Calculated properties

With PBE0-D3(BJ)//ωB97X-D3(BJ), we obtain for the gas-phase dissociative ionization e⁻ + SiH3(StBu) → SiH3 + StBu⁺ (rearranged) + 2 e⁻ (remark: not checked against measurements) a thermodynamic threshold energy at 0 K of 9.81 eV. Calculations on the gas-phase ion-pair formation e⁻ + HNEt2 → CH3CH2NHCH2⁺ + CH3⁻ + e⁻ (parent molecule: diethylamine) with r2SCAN-D4//ωB97X-D3(BJ) (remark: not checked against measurements) yield a thermodynamic threshold energy at 0 K of 9.09 eV.